First-principles data

Task: estimate the r2SCAN+rVV10 result for a free-standing (101) film of 6 cation layers cut from tetragonal (P42/nmc) Hf0.5Zr0.5O2 (indexed on a 3.6 × 3.6 × 5.2 Å cell, Hf and Zr in alternate planes, bare, doped with 1 Ti for Hf per 45 Å² cell, dopants in the middle layers) (remark: not checked against measurements; the k-mesh can miss a band edge).
Answer: mean ionization potential (IP) of the top and bottom surfaces 7.14 eV, electron affinity averaged over both surfaces 3.63 eV and calculated VBM–CBM gap (counting any surface states) 3.51 eV

Task: estimate the r²SCAN result for a Zn atom (bonded to 4 O; 3.26 Å from the defect) at interstitial H (charge -1; as a hydroxyl; nearest metals Zn at 2.4 Å, In at 2.7 Å, In at 2.8 Å, Ga at 2.9 Å and In at 3.1 Å) in amorphous oxide with a metal composition of In:Ga:Zn = 2:2:1 (remark: not checked against measurements; a learned potential made the glass; metals trap two of the electrons, and in HSE06 such forms are almost never as stable as charge +1; without the cell's charged background, about 0.2 eV higher per unit of positive charge; with the core hole its sign may differ).
Answer: initial-state contribution to the Zn 1s binding energy shift from the average over Zn atoms in the defect-free film 0.32 eV and Zn 1s binding energy shift without final-state effects, relative to the same atom in the absence of the defect 0.07 eV